1. RhGe2 (space group Cmce): DFT (r2SCAN) density 8.44 g/cm³, ΔE vs. competing phases 64 meV atom⁻¹, energy of cohesion 4.70 eV/atom, DOS at the Fermi level 0.37 per eV per atom